First-principles data

C2H4N2O2 (P21/c), at 3 GPa; DD-RSH-CAM; theoretical band-gap energy 6.77 eV
Hf7Mo (P4/mmm); PBEsol+DMFT; largest persistent d-electron local moment in the paramagnet 0.127 μB; max. instantaneous d moment 1.753 μB; quasiparticle mass enhancement 1/Z 1.013
Pd7Sn3 (C2/m), +3% biaxial strain in the (001) plane, other dimensions held; r2SCAN; D(E) averaged from about 0.2 eV below to about 0.2 eV above EF 0.412 states/eV per atom; energy relative to the unstrained structure 27.18 meV per atom; average of the two in-plane principal stresses (tension taken as positive) 8.000 GPa
Ga2TaNbO8 (Cmmm), at 6 GPa; r2SCAN; a 6.431 Å; b 6.573 Å; c 6.039 Å; mass density 7.042 g/cm3; avg. NN distance rNN 1.966 Å; average distance from the Nb site to its 6 nearest neighbors 1.975 Å
Cu2PbSe2Te (Imm2); PBEsol; D(E) averaged from about 0.2 eV below to about 0.2 eV above EF 0.608 states/eV per atom
MnPd11 (Immm); PET-OMat-S (machine-learned potential) (remark: not the ground state); formation energy from the elements -0.09 eV atom⁻¹
CaVCrB6 (Imm2), -1.6% biaxial strain in the (001) plane; r2SCAN; mean atomic volume 9.2 Å³/atom
ordered Sn0.2Ge0.8Se (Immm); r2SCAN; mean atomic volume 23.2 Å³/atom
Ti2SbBi (R-3m); r2SCAN; mean atomic volume 22.7 Å³/atom
Sc4In3N7 (I4/mmm); SOGGA11-X; theoretical band-gap energy 3.37 eV
Cu2HgGeS2Se2 (Fmm2); PBEsol+D3(BJ) (remark: doubtful: it includes the strain energy of another functional's geometry); formation energy from the elements -0.27 eV atom⁻¹
K5BiO5 (C2/m); r2SCAN; mean atomic volume 18.9 Å³/atom
Na4In4Po3Te (Cm); PET-MAD-S 1.6 (machine-learned potential); mean atomic volume 33.2 Å³/atom
N-niobium pentoxide; r²SCAN+D3(BJ)-ATM; theoretical band-gap energy 2.13 eV; vs experimental value: Nb2O5 (phase not stated): band gap 3.4 eV (approximate)
MgPd6In (P4/mmm); PET-OMAD-S (machine-learned potential); mean atomic volume 15.3 Å³/atom
YIrSi3 (I4mm); PBEsol; a 4.156 Å; c 9.749 Å; mass density 7.208 g/cm3; avg. NN distance rNN 2.477 Å
Hf4CO (I41md); PBEsol; D(E) averaged from about 0.4 eV below to about 0.4 eV above EF 0.418 states/eV per atom; structural energy difference relative to the Cmmm form -3.15 meV per atom
Li2Ba2SbBi (P-6m2), +3% shear strain between [0001] and [11-20]; HSE06; theoretical smallest direct gap 1.301 eV; reciprocal of the direction-averaged inverse hole effective mass 0.227 m0; energy relative to the unstrained structure 2.361 meV per atom; shear stress component 0.768 GPa
K5CoSeO2 (P4/mmm); PBEsol; shear modulus (VRH average) 12.88 GPa; Young's modulus (Voigt–Reuss–Hill average) 33.16 GPa; C11 48.57 GPa; C12 7.98 GPa; C13 14.94 GPa; C33 65.34 GPa
Mg5NiIn (P4/mmm); PBEsol; lowest optical phonon frequency at Γ (imaginary shown as negative) 105.8 cm-1
CrIr4 (I4/m); rMS-RPBEl; D(E) averaged from about 0.2 eV below to about 0.2 eV above EF 0.917 states/eV per atom
Cs2CdTiO4 (I-4); PBEsol; C33 42.67 GPa; C44 11.09 GPa; VRH Poisson's ratio 0.386; aggregate compressional wave velocity VP 3.492 km/s; S-wave velocity of the polycrystalline material 1.503 km/s; elastic Debye temperature θD 186.9 K
LiAgScAlS4 (I-4); MGGAC; reciprocal of the direction-averaged inverse hole effective mass 1.994 m0
Hf2W7 (P-3m1); PBEsol; mean atomic volume 16.4 Å³/atom
U2Ir2In (P4/mbm); LDA; theoretical band-gap energy 0.00 eV
Rb2IrCl2Br4 (I4/mmm), on the lattice of Cs2IrCl2Br4; r2SCAN; avg. NN distance rNN 2.712 Å; average distance from the Rb site to its 12 nearest neighbors 3.755 Å
TaPt2S2Se4 (P3m1), -1% uniaxial strain along [11-20]; MS-B86bl; D(E) averaged from about 0.2 eV below to about 0.2 eV above EF 0.248 states/eV per atom
La4SbP2Se (P2/m); MACE-MPA-0 (machine-learned potential) (remark: without LO-TO splitting); highest Γ-point phonon frequency 232 cm-1
Na3Ba3As2Bi (P-62m); SCAN; me* 0.15 m0
α-tetrathiafulvalene (C6H4S4) (P21/c), +1.5% biaxial strain in the (001) plane, other dimensions held; LDA; theoretical band-gap energy 1.29 eV
Pb2Zn5SeTe6 (R3m); PBEsol; mean atomic volume 24.8 Å³/atom
Pt2AuCu2Pd3 (C2/m), +3.6% uniaxial strain along [010], other dimensions held; SevenNet-l3i5 (machine-learned potential); energy relative to the unstrained structure 11.44 meV per atom; longitudinal stress in uniaxial tension (+) or compression (−) 6.555 GPa